Computed values

Q: What does LAK on r²SCAN geometries give for an H on metal at an O vacancy holding two H (charge +2) in a-In–Ga–Zn–O with cation ratio In:Ga:Zn = 3:2:1 (remark: such values missed their lab check, which had only other elements; a learned potential made the glass)?
A: The ²H C_Q magnitude (mean of 8 sites) is 0.066 MHz, the ²H C_Q magnitude (min. of 8 sites) is 0.021 MHz, the ²H C_Q magnitude (max. of 8 sites) is 0.094 MHz and the site-to-site variation in the absolute ²H quadrupole coupling constant C_Q (1σ, 8 sites) is 0.021 MHz.

Task: estimate the LAK on r²SCAN geometries result for a hydroxyl's H at an O vacancy holding two H (charge +2) in a-In–Ga–Zn–O with cation ratio In:Ga:Zn = 5:1:3 (remark: such values missed their lab check, which had only other elements; a learned potential made the glass; some sites include a lasting rearrangement of the glass).
Answer: ²H C_Q magnitude (mean of 6 sites) 0.216 MHz, ²H C_Q magnitude (min. of 6 sites) 0.139 MHz, ²H C_Q magnitude (max. of 6 sites) 0.275 MHz, site-to-site variation in the absolute ²H quadrupole coupling constant C_Q (1σ, 6 sites) 0.046 MHz, mean absolute value of C_Q(H-2) over the 3 sites where its O neighbour is bonded to 3 In 0.203 MHz and mean abs(C_Q) for ²H over the 3 sites whose O is coordinated to 1 In + 2 Zn 0.229 MHz

Q: What does HSE06 on r²SCAN geometries give for an H on metal at an O vacancy holding one H (charge -1; with two electrons trapped on metals) in low-density a-InGaZnO$_{4}$ model with ρ = 5.53 g·cm⁻³ (remark: such values missed their lab check, which had only other elements; a learned potential made the glass; some sites may ionize in a larger cell; some sites aren't minima in HSE06; some sites include a lasting rearrangement of the glass; most sites are probably less stable than at charge +1)?
A: The average of abs(C_Q) for hydrogen-2 over the 4 sites where it is bound to 1 In and 1 Zn is 0.057 MHz and the size of the quadrupole coupling C_Q of ²H, mean over the 3 sites where it's bonded to 2 Zn is 0.059 MHz.

Task: estimate the r2SCAN result for an H on metal at an O vacancy holding two H (charge 0) in a-InZnO (In:Zn = 1:1) (remark: such values missed their lab check, which had only other elements; a learned potential made the glass; some sites aren't minima in HSE06; some sites include a lasting rearrangement of the glass).
Answer: ²H C_Q magnitude (mean of 14 sites) 0.057 MHz, ²H C_Q magnitude (min. of 14 sites) 0.037 MHz, ²H C_Q magnitude (max. of 14 sites) 0.091 MHz, site-to-site variation in the absolute ²H quadrupole coupling constant C_Q (1σ, 14 sites) 0.014 MHz, size of the quadrupole coupling C_Q of ²H, mean over the 5 sites where it's bonded to 2 In 0.063 MHz and size of the quadrupole coupling C_Q of ²H, mean over the 3 sites where it's bonded to 3 In 0.049 MHz

Task: estimate the r2SCAN result for an H on metal at an O vacancy holding one H (charge +1) in amorphous In-Ga-Zn oxide (In:Ga:Zn = 3:1:1) (remark: such values missed their lab check, which had only other elements; a learned potential made the glass; some sites include a lasting rearrangement of the glass).
Answer: average of abs(C_Q) for hydrogen-2 over the 4 sites where it is bound to 1 In and 1 Zn 0.046 MHz

Task: estimate the r2SCAN result for an H on metal at an O vacancy holding one H (charge +1) in a-InZnO (In:Zn = 1:2) (remark: such values missed their lab check, which had only other elements; a learned potential made the glass; some sites include a lasting rearrangement of the glass).
Answer: size of the quadrupole coupling C_Q of ²H, mean over the 6 sites where it's bonded to 2 Zn 0.054 MHz and size of the quadrupole coupling C_Q of ²H, mean over the 3 sites where it's bonded to 3 Zn 0.042 MHz

Task: estimate the HSE06 on r²SCAN geometries result for a hydroxyl's H at interstitial H (charge -1; with two electrons trapped on metals) in amorphous In-Ga-Zn oxide (In:Ga:Zn = 2:1:1) (remark: such values missed their lab check, which had only other elements; a learned potential made the glass; most sites may ionize in a larger cell; some sites aren't minima in HSE06; most sites include a lasting rearrangement of the glass; most sites are probably less stable than at charge +1).
Answer: size of the quadrupole coupling C_Q of ²H (mean over the 4 sites where its O is bonded to 1 In, 1 Ga and 1 Zn) 0.262 MHz and mean abs(C_Q) for ²H over the 4 sites whose O is coordinated to 1 In + 2 Zn 0.215 MHz

Q: What does LAK on r²SCAN geometries give for an H on metal at interstitial H (charge -1) in amorphous In-Ga-Zn oxide (In:Ga:Zn = 1:1:2) (remark: such values missed their lab check, which had only other elements; a learned potential made the glass; some sites include a lasting rearrangement of the glass; most sites probably have a lower form)?
A: The average of abs(C_Q) for hydrogen-2 over the 10 sites where it is bound to 1 In and 1 Zn is 0.064 MHz and the size of the quadrupole coupling C_Q of ²H, mean over the 7 sites where it's bonded to 2 Zn is 0.046 MHz.

Task: estimate the HSE06 on r²SCAN geometries result for an H on metal at an O vacancy holding two H (charge 0) in a-InGaO (In:Ga = 3:1) (remark: such values missed their lab check, which had only other elements; a learned potential made the glass).
Answer: ²H C_Q magnitude (mean of 16 sites) 0.071 MHz, ²H C_Q magnitude (min. of 16 sites) 0.033 MHz, ²H C_Q magnitude (max. of 16 sites) 0.108 MHz, site-to-site variation in the absolute ²H quadrupole coupling constant C_Q (1σ, 16 sites) 0.021 MHz, size of the quadrupole coupling C_Q of ²H, mean over the 6 sites where it's bonded to 2 In 0.060 MHz and average of abs(C_Q) for hydrogen-2 over the 7 sites where it is bound to 1 In and 1 Ga 0.084 MHz

Task: estimate the HSE06 on r²SCAN geometries result for a hydroxyl's H at interstitial H (charge +1) in amorphous In-Ga-Zn oxide (In:Ga:Zn = 1:3:6) (remark: such values missed their lab check, which had only other elements; a learned potential made the glass; some sites aren't minima in HSE06; some sites include a lasting rearrangement of the glass).
Answer: ²H C_Q magnitude (mean of 31 sites) 0.228 MHz, ²H C_Q magnitude (min. of 31 sites) 0.136 MHz, ²H C_Q magnitude (max. of 31 sites) 0.308 MHz, site-to-site variation in the absolute ²H quadrupole coupling constant C_Q (1σ, 31 sites) 0.052 MHz, mean abs(C_Q) for ²H over the 7 sites whose O is coordinated to 1 Ga + 1 Zn 0.232 MHz and mean abs(C_Q) for ²H over the 3 sites whose O is coordinated to 1 Ga + 2 Zn 0.252 MHz

Q: What does r2SCAN give for a hydroxyl's H at an O vacancy holding two H (charge +2) in a-In–Ga–Zn–O with cation ratio In:Ga:Zn = 1:3:2 (remark: such values missed their lab check, which had only other elements; a learned potential made the glass; some sites include a lasting rearrangement of the glass)?
A: The ²H C_Q magnitude (mean of 8 sites) is 0.246 MHz, the ²H C_Q magnitude (min. of 8 sites) is 0.196 MHz, the ²H C_Q magnitude (max. of 8 sites) is 0.285 MHz and the site-to-site variation in the absolute ²H quadrupole coupling constant C_Q (1σ, 8 sites) is 0.037 MHz.

Q: What does LAK on r²SCAN geometries give for a hydroxyl's H at interstitial H (charge -1; with two electrons trapped on metals) in a-In–Ga–Zn–O with cation ratio In:Ga:Zn = 3:1:2 (remark: such values missed their lab check, which had only other elements; a learned potential made the glass; most sites may ionize in a larger cell; some sites aren't minima in HSE06; some sites include a lasting rearrangement of the glass; most sites are probably less stable than at charge +1)?
A: The size of the quadrupole coupling C_Q of ²H (mean over the 3 sites where its O is bonded to 1 In, 1 Ga and 1 Zn) is 0.236 MHz and the mean abs(C_Q) for ²H over the 3 sites whose O is coordinated to 1 In + 2 Zn is 0.250 MHz.

Q: What does HSE06 on r²SCAN geometries give for a hydroxyl's H at interstitial H (charge +1) in a-In–Ga–Zn–O with cation ratio In:Ga:Zn = 5:1:6 (remark: such values missed their lab check, which had only other elements; a learned potential made the glass; some sites aren't minima in HSE06; some sites include a lasting rearrangement of the glass)?
A: The mean abs(C_Q) for ²H over the 8 sites whose O is coordinated to 1 In + 2 Zn is 0.231 MHz.